Crystal, Symmetry, Case, Method, Remark, Ga 2p core-level shift relative to the perfect crystal [eV]
InGaZnO4, P2/m, "Sc on Ga's site, Ga and Zn ordered in rows, charge 0, atom: Ga with 5 O at 1.87 to 2.18 Å, 3.3 Å from the defect", HSE06 ΔSCF on r2SCAN geometries, "such values missed their lab check, which had only other elements", -0.07